When an unsupported 6-cation-layer HfO₂ (100) slab cleaved from the antipolar Pbca phase (10.0 × 5.2 × 5.0 Å cell setting, +3% equibiaxial strain, adsorbate-free) is calculated with HSE06 on r²SCAN+rVV10 geometries (remark: not checked against measurements; it may have no barrier to the lower form; only metastable), the surface formation energy (mean of both faces, relative to the equally strained crystal) is 1.7 J/m2, the energy relative to the unstrained bulk monoclinic (P21/c) phase is 645.8 meV per cation and the vacuum-level difference ΔE_vac between the two sides (absolute value) is 0.00 eV.
We ran HSE06 on r²SCAN+rVV10 geometries on an unsupported 6-cation-layer ZrO₂ (110) slab cleaved from the tetragonal P42/nmc phase (1 adsorbed H₂O per face per 26 Å² surface unit cell, indices based on a 3.6 × 3.6 × 5.2 Å unit cell) (remark: the same calculation in r2SCAN+rVV10 missed its lab check; it may have no barrier to the lower form; only metastable) and found that its surface formation energy (mean of both faces, relative to the crystal and free H2O at 0 K) is 0.8 J/m2 and its energy of adsorption on the initially bare film, per H₂O (negative when energetically favoured) is -1.658 eV.